{"formula": "ordered Hf0.75Zr0.25InN2", "sg": "I4mm", "xc": "vdW-DF2", "remark": "doubtful: it includes the strain energy of another functional's geometry", "excess enthalpy over a mechanical mixture of P4/nmm HfInN2 and P4/nmm ZrInN2 [meV atom⁻¹]": -0.837}